First-principles data

SiOCH model surface of methylated a-SiO2 (2.8 Si-CH3/nm², 1.4 OH/nm²), reaction O-H* + SiH3Cl → O-SiH3* + HCl, 1.45 nm² supercell, gas pressure 10 Pa by transition-state theory on rev-vdW-DF2//r2SCAN+rVV10 (remark: this method missed its lab check on sticking probabilities; one patch of a glass that a learned potential made; the slab may have a lower form) → Arrhenius activation energy at 250 °C, relative to the adsorbed state 1.05 eV, lg(k/s⁻¹) for the reaction starting from the adsorbed state, 250 °C 1.3, decadic logarithm of the reverse reaction rate constant, k in s⁻¹, at 250 °C 0.7, log10 of the reactive uptake coefficient at 250 °C -10.9
interstitial H in non-crystalline In-Zn oxide of metal ratio In:Zn = 1:1, Fermi energy at EC, chemical potential set by ½H2 by HSE06 (relaxed in HSE06) (remark: a learned potential made the glass; not checked against measurements; some of its traps are shallow in r2SCAN, and may ionise in a larger cell) → root-mean-square deviation of the formation energy from its site average, charge -1 0.54 eV, SD over sites of the formation energy E_f in the -1 charge state (non-hydride configurations excluded at -1) 0.35 eV
H2 on a-Si3N4 with 4.3 NH2 and 4.3 NH per nm², adsorbed without dissociation, 0.86/nm² by rev-vdW-DF2//r2SCAN+rVV10 (remark: not checked against measurements; one small patch, and a learned potential made the glass; the surface is metastable, as it has a lower form) → energy of adsorption, negative when adsorption is favorable -0.10 eV
SiCl2CH3* → CH3* + SiCl2* on Ru(0001) by rev-vdW-DF2 (remark: not checked against measurements) → ΔEr (each adsorbed species calculated separately) -0.07 eV
ZnGaInO4 [No. 10], Au incorporated on the Ga sublattice (AuGa), ordered-cation model, ground-state structure for each q by hybrid DFT (HSE06) (remark: the supercell may bias an open shell's anisotropy; not checked against measurements) → (0/-1) charge transition level above the VBM at -1.5% hydrostatic volume change 2.560 eV, (0/-1) charge transition level above the VBM at +1.5% hydrostatic volume change 2.504 eV, (0/-1) charge transition level above the VBM at -2% biaxial strain in the (001) plane 2.639 eV, (0/-1) charge transition level above the VBM at +2% biaxial strain in the (001) plane 2.409 eV, (0/-1) charge transition level above the VBM at -1% strain under uniaxial stress along [100] 2.561 eV, (0/-1) charge transition level above the VBM at +1% strain under uniaxial stress along [100] 2.488 eV
reaction Ni(CH2CHCH2)(Cp)* → Ni(CH2CHCH2)* + (Cp)* on Al/Ni-terminated NiAl(110) by RPBE//rev-vdW-DF2 (remark: the saddle is mainly another motion than the bond's breaking) → ETS − E(gas-phase reactant) 1.95 eV
amorphous oxide of Ga and Zn in the atomic ratio 1:1, Ga atom (bonded to 4 O; 3.67 Å from the defect) at interstitial H (charge -1; as H on metal; nearest metals Ga at 1.6 Å, Zn at 2.4 Å, Ga at 3.0 Å, Ga at 3.2 Å and Zn at 3.3 Å) by HSE06 on r2SCAN geometries (remark: such values missed their lab check; a learned potential made the glass; usually not the lowest form at this charge) → ⁷¹Ga quadrupolar coupling constant C_Q 25.5 MHz
RuO2 on the Al-terminated (100) surface of RuAl by r2SCAN+rVV10//rev-vdW-DF2 (remark: the same calculation in rev-vdW-DF2 missed its lab check on binding energies) → adsorption Gibbs free energy ΔG_ads(T, p) at T = 200 °C and p = 10 Pa, harmonic approximation -5.44 eV, adsorption Gibbs free energy ΔG_ads(T, p) at T = 300 °C and p = 10 Pa, harmonic approximation -5.17 eV, adsorption Gibbs free energy ΔG_ads(T, p) at T = 400 °C and p = 10 Pa, harmonic approximation -4.90 eV
ZrSiO4 [I41/amd], Al on Si's site by DD-RSH-CAM (remark: a lower state may be missing; this method missed its lab check) → (-/0) CTL above the VBM 1.85 eV, (-/0) CTL below the CBM 6.13 eV
aqueous conversion of [Ru(C5H10NO2S)(H2O)3]²⁺ (octahedral, doublet, ligand bound by 1 amine N, 1 carboxyl O and 1 thioether S) to [Ru(C5H11NO2S)(OH)(H2O)3]²⁺ (octahedral, doublet, ligand bound by 1 amine N and 1 thioether S, protonated at carboxyl O), balanced by liquid water; ligand, in any protonation state: L-methioninate by ωB97M-V/SMD//B3LYP-D4 with no outer waters (remark: not checked against measurements) → standard Gibbs free energy change at 25 °C 30.4 kJ mol⁻¹
cubic Y2O3 [Ia-3], Al on Y's site next to interstitial H, charge +1, C1 symmetry, local vibrational mode: the highest of 6, mainly a stretch of O-H by PBEsol at r2SCAN's lattice (remark: the structure may be metastable in r2SCAN; rough, as the stretch pulls hard on its neighbours) → harmonic vibrational frequency 3049 cm^-1
CHC/ε-TaN(10-11) (N-terminated surface) by rev-vdW-DF2 → shortest C–Ta bond length between adsorbate and surface 2.10 Å, C–C bond length in the adsorbate 1.39 Å, d(C–H) in the adsorbate 1.11 Å
Ge [No. 227], Ge-site Tl at the (111) ISF, -1 charge state, referenced to the corresponding site in the bulk by PBEsol on rescaled r2SCAN geometries (VASP) (remark: not checked against measurements) → site energy ΔE in a hexagonal (ABA) stacking environment, 0.4 Å from the central plane of the planar defect -0.022 eV, site energy ΔE in a hexagonal (ABA) stacking environment, 2.9 Å from the central plane of the planar defect -0.023 eV
gaseous RhBr3, name: rhodium tribromide by r2SCAN-D4//ωB97X-D3(BJ) (remark: not checked against measurements; a ground state's spin is unsure; not a one-electron transition, so may not be a spectrum's first strong band) → anion vertical electron detachment energy (VEDE) 4.00 eV
a shorted capacitor of polar (Pca21) HfO2 (111) between V-ended VN(111) electrodes, 6 cation planes thick, rock-salt VN strained to fit the film, abrupt single-domain model, polarization counted from cubic fluorite, at the interface that the polarization points away from by r2SCAN+rVV10 (remark: not checked against measurements; the electrode is strained by up to 7.3%; an electrode reconstructed) → height of the first electrode layer above the film's outermost cations 2.65 Å, buckling of the first electrode layer 0.31 Å, net charge of the nearer electrode half by Bader partitioning, normalised to interface area 4.00 e/nm², average net charge on the film's outermost oxygen atoms from Bader analysis -1.38 e, greatest out-of-plane protrusion of the film's O atoms past its interfacial cation layer 1.25 Å
heavily beryllium-doped GaAs (F-43m, 1.4×10²¹ dopant atoms/cm³ on 6.25% of the gallium sites), periodically doped with neutral impurities, r2SCAN cell parameters from before doping, excluding SOC by DFT (r2SCAN) (remark: the same calculation in HSE06 missed its lab check) → calculated carrier-induced bandgap shift at matched hole density (undoped host, uniform neutralising background) 0.012 eV, blue shift of the absorption edge of the undoped host at the same hole concentration in jellium 0.650 eV, m*h,opt of the undoped host at matched carrier density with jellium compensation 0.439 m0, unscreened Drude plasma frequency of the pure host with equivalent jellium-compensated hole doping 2.08 eV
6-monolayer-thick WS2 film with AbA/BcB/CaC/AbA/BcB/CaC stacking order, site letters run upward through the stack, cations lowercase and anions uppercase by r2SCAN+rVV10 (remark: not checked against measurements) → wavefunction weight on layer 5 from the bottom at the conduction band edge Ec 0.00 %, wavefunction weight on layer 6 from the bottom at the conduction band edge Ec 0.00 %
Cu(111) slab with a single Mo-for-Cu substitution at 4.1 Å depth by r2SCAN+rVV10 on rescaled rev-vdW-DF2 geometries (remark: the same calculation in rev-vdW-DF2 missed its lab check on pure metals) → E_f(Mo_Cu) with respect to solid Mo and Cu 2.01 eV
CH3 adsorbed on F-precovered Mo(110) with 10.7 F atoms per nm², simulation cell of 1.12 nm² in the surface plane by rev-vdW-DF2 (remark: this method missed its lab check on clean surfaces; the layer has a lower arrangement that the search missed) → Ead (negative = bound) -2.34 eV, change in adsorbate binding energy from the clean surface (positive = weakened, negative = strengthened) 0.34 eV
process AlCl(OSiH3)(g) + e⁻ → Al(OSiH3)(g) + Cl⁺(g) + 2e⁻ by CCSD(T)//ωB97X-D3(BJ) (remark: not checked against measurements) → reaction threshold energy from thermochemistry at 0 K 15.82 eV
amorphous oxide of Ga and Zn in the atomic ratio 5:1, Zn atom (bonded to 4 O; 2.38 Å from the defect) at an O vacancy (charge +2; the missing O was bonded to 2 Ga and 1 Zn; nearest metals Ga at 2.0 Å, Zn at 2.4 Å, Ga at 2.9 Å, Ga at 3.0 Å and Ga at 3.1 Å) by DFT (r2SCAN) (remark: not checked against measurements; a learned potential made the glass; includes a lasting rearrangement of the glass; without the cell's charged background, about 0.2 eV higher per unit of positive charge; with the core hole its sign may differ) → Zn 1s binding energy shift without final-state effects, relative to the Zn average in the defect-free film 0.42 eV, defect-induced initial-state shift in the Zn 1s binding energy of the same atom 0.27 eV
net deposition reaction TiI4 (g) + 4⁄3 SiH3N(CH3)2 (g) -> TiSi (s) + 1⁄3 SiI4 (g) + 4⁄3 HN(CH3)2 (g) + 8⁄3 HI (g) by r2SCAN+rVV10//rev-vdW-DF2 (remark: this method missed its lab check, putting depositions too far uphill) → ΔE_rxn (electronic) 2.36 eV, reaction free energy ΔG(T = 200 °C, pi = 1 bar for each gas) 1.23 eV, reaction free energy ΔG(T = 300 °C, pi = 1 bar for each gas) 1.00 eV, reaction free energy ΔG(T = 400 °C, pi = 1 bar for each gas) 0.78 eV
gas-phase reaction CH3CH2OH + SiH(OSiH3)3 → H2 + Si(OSiH3)3(OCH2CH3), second reactant: a molecular model of a hydride; surface modeled: silica by r2SCAN-D4//ωB97X-D3(BJ) (remark: not checked against measurements) → 298 K reaction enthalpy -120.0 kJ mol⁻¹
3C-SiC [No. 216], Cl incorporated on the C sublattice (ClC), 3C polytype, charge +2, spin 1/2, about Td symmetry, nucleus: Si with 3 C at 1.82 Å and 1 Cl at 2.31 Å, with the most spin, mean of 4 alike by r2SCAN on HSE06 geometries (remark: the cell is far too small for this state) → N↑ − N↓ in the atom's Voronoi cell 0.054 electrons